Computed values

- MgGaAlSeSTe₂ (P1, #1), ε_biax = +1.5% in the (010) plane: GGA-PBEsol strain energy 2.355 meV atom⁻¹, average of the two in-plane principal stresses (tension taken as positive) 0.903 GPa